DFT results

With r2SCAN with half a core hole, we obtain for an O atom (neighbours Zn at 1.82 Å (which has 3 O), Ga at 1.88 Å (4 O), Zn at 1.90 Å (4 O); 2.99 Å from the defect) at an O vacancy (charge 0; the missing O was bonded to 2 Ga and 1 Zn; nearest metals Ga at 1.6 Å, Ga at 1.7 Å, Zn at 2.6 Å, Ga at 3.3 Å and Zn at 3.5 Å) in a-InGaZnO4 (low density, 5.24 g/cc) (1 eV broadening, energy scale calibrated to ZnO's measured peak) (remark: such values missed their lab check; a learned potential made the glass) a leading-edge position of the O K-edge XAS at σ_abs = 0.25 Mb of 531.38 eV, an O K-edge XAS centroid (528–548 eV) of 539.12 eV, a photon energy of the 1st of 4 absorption maxima at the oxygen K edge of 532.0 eV, a hν at the 2nd of 4 O K-edge absorption maxima of 535.3 eV, an O K-edge photoabsorption peak location (no. 3 of 4) of 537.1 eV and an O K-edge XANES peak energy (peak 4 of 4) of 543.5 eV.